Calculated properties

Rh2WO6 (space group P4_2/mnm, no. 136) / r2SCAN+U / ε(0): 20
SiO2 (space group C2/c, no. 15) / r2SCAN meta-GGA / modulus of rigidity (G): 68 GPa / modulus of elasticity: 175 GPa [lab value: SiO2 (amorphous): shear modulus 30 GPa, Young's modulus 73.1 GPa (293 K)]